DFT results

Sc4Nb4F27 in No. 2, element: F, temperature: 800, vacancies: 0 / PET-OMat corrected by r2SCAN, by classical dynamics / activation energy of F's diffusion in the perfect crystal, in dynamics under a potential corrected by DFT 0.35 eV
RbBaBiF6 in P3 / PET-MAD corrected by r2SCAN+U, by classical dynamics / activation energy of F's diffusion in the perfect crystal, in dynamics under a potential corrected by DFT 2.31 eV / log10 of F's tracer diffusion coefficient (or its upper limit) at 800 K in the perfect crystal, in dynamics under a potential corrected by DFT -8.34 cm²/s / log ionic conductivity of F (or its upper limit) at 800 K in the perfect crystal -3.26 log₁₀ of S/cm